Computed values

Si0.5Ge0.5(100)-(2×1), with one H on each dimer atom, then modified (added O: 0.8 per nm²), recoil ejection of SiHO from the surface, kick along the outward normal to the group SiHO as a whole with ligands that it shared with its neighbours, which has 1 Si-Si, 1 Si-Ge and 1 O-Si bonds to the surface and whose Si lies 1.38 Å below the highest atom, 1.22 nm² cell at 0 K, one trajectory after a recoil of 10.59 eV / r2SCAN molecular dynamics / force pulling the SiHO back (at 8.12 fs) 5.23 eV/Å / force pulling the SiHO back (at 17.01 fs) 5.15 eV/Å / force pulling the SiHO back (at 27.51 fs) 2.96 eV/Å / force pulling the SiHO back (at 41.01 fs) 1.38 eV/Å / force pulling the SiHO back (at 54.51 fs) 1.40 eV/Å / force pulling the SiHO back (at 71.01 fs) 1.24 eV/Å